{"formula": "Ni2Nb2GeSi", "sg": "Pmc21, no. 26", "xc": "OFR2", "density of states within about 0.4 eV of the Fermi level [states/eV per atom]": 0.622}
{"formula": "SrCoSi", "sg": "P4/nmm", "case": "neutral Si-on-Co antisite, 24-atom cell", "xc": "DFT (LDA)", "density of states within about 0.4 eV of the Fermi level [states/eV per atom]": 0.682}
{"formula": "Ni3CuY2Ge4", "sg": "P-4m2, no. 115", "case": "substitutional arsenic on the germanium site (site 2 of 3), substituted fraction x = 1/12", "xc": "rev-vdW-DF2", "density of states within about 0.4 eV of the Fermi level [states/eV per atom]": 0.470}
{"formula": "GaPt3Ba3", "sg": "P-1, no. 2", "case": "substitutional lanthanum on the barium site (next to 2 Ga and 6 Pt), substituted fraction x = 1/12", "xc": "DFT-r2SCAN", "density of states within about 0.4 eV of the Fermi level [states/eV per atom]": 0.447}